Calculated properties

Calculations on an F atom (in F4H3N2W; bonded to W; accepting an H bond from O; one of 3 alike) of the adsorbed product of the step O-WF5* + N2H4 → O-WF4(NHNH2)* + HF (earlier: WF6 binds at O-H and loses F as HF) on hydroxylated α-cristobalite SiO₂(101) (single silanols, 4.9 OH/nm²) (areal coverage of 0.61 per square nanometer) with HSE06 ΔSCF on r2SCAN+rVV10 geometries (remark: its lab check passed, but had no case like this; the product may have lower forms) yield a F 1s core ionization energy (relative to the vacuum level of the surface with no adsorbate, calibrated using one experimental peak) of 690.90 eV. With PBEsol ΔSCF on r2SCAN+rVV10 geometries, we obtain for an F atom (bonded to 2 Hf of the surface) of reacted MoF6 (split into F5MoO (with O from the slab, on Hf) and F (on Hf)) on hydroxylated monoclinic HfO2(001), with 7.6 bridging OH per nm² (coverage 0.95 per nm²) (remark: its lab check passed, but had no case like this; other products may be lower) a F 1s core ionization energy (relative to the vacuum level of the surface with no adsorbate, calibrated using one experimental peak) of 690.52 eV. Calculations on an F atom (bonded to Si of the surface) of reacted NF3 (split into FN (on Ge and Si), F (on Si) and F (on Ge)) on Cl-terminated Si₀.₅Ge₀.₅(100)-(2×1) (one Cl per dimer atom) (areal coverage of 0.82 per square nanometer) with HSE06 ΔSCF on r2SCAN+rVV10 geometries (remark: one random arrangement of the alloy; other products may be lower) yield a F 1s core ionization energy (relative to the vacuum level of the surface with no adsorbate, calibrated using one experimental peak) of 691.49 eV. Calculations on an F atom (in F2S; bonded to S; one of 2 alike) of reacted SF4 (split into F2S (on Co) and 2 × F (on Co)) on bare (0001)-oriented cobalt surface (areal coverage of 1.19 per square nanometer) with RPBE ΔSCF on r2SCAN+rVV10 geometries (remark: its lab check passed, but had no case like this; other products may be lower) yield a F 1s binding energy (referenced to the Fermi level, calibrated to one measured line) of 684.37 eV. Calculations on an added F atom (bonded to 5 Ti at 2.27 to 2.34 Å; in the electrode's outer plane) at F on N's site (in the electrode's outer plane) in a stack of m-phase HfO₂(010) film between TiN(001) contacts with LAK ΔSCF on r2SCAN geometries (remark: atoms' shifts narrowly missed their lab check; one small model of the interface; the stack has a lower, rebuilt form; the oxide's binding energies are probably too high) yield a F 1s BE (vs. EF, calibrated to one measured line) of 686.43 eV. Calculations on an F atom (in F3S, which has no bond to the surface; bonded to S; one of 3 alike) of reacted SF6 (split into F3S (with no bond to the surface) and 3 × F (on Cu)) on bare (100)-oriented copper surface (areal coverage of 0.99 per square nanometer) with r2SCAN ΔSCF on r2SCAN+rVV10 geometries (remark: its lab check passed, but had no case like this; other products may be lower; a charge-transfer final state, so the main line may lie higher) yield a F 1s binding energy (referenced to the Fermi level, calibrated to one measured line) of 687.48 eV. With RPBE ΔSCF on r2SCAN+rVV10 geometries, we obtain for an F atom (in F5W; bonded to W; F-W 1.89 Å) of the adsorbed product of the step WF6 → WF5* + F* on bare Rh(111) (coverage 1.01 per nm²) (remark: its lab check passed, but had no case like this; the product may have lower forms; a charge-transfer final state, so the main line may lie higher) a F 1s binding energy (referenced to the Fermi level, calibrated to one measured line) of 683.34 eV. With PBEsol ΔSCF on r2SCAN+rVV10 geometries, we obtain for an F atom (bonded to 3 Ta of the surface; one of 2 alike) of reacted XeF2 (split into Xe (with no bond to the surface) and 2 × F (on Ta)) on bare (110)-oriented tantalum surface (areal coverage of 0.81 per square nanometer) (remark: its lab check passed, but had no case like this; other products may be lower) a F 1s binding energy (referenced to the Fermi level, calibrated to one measured line) of 685.44 eV.